When In₄SbAs₃ in P4̄3m is calculated with DFT-r2SCAN, the mixing energy relative to InAs and InSb in the F4̄3m structure is 19.69 meV/atom.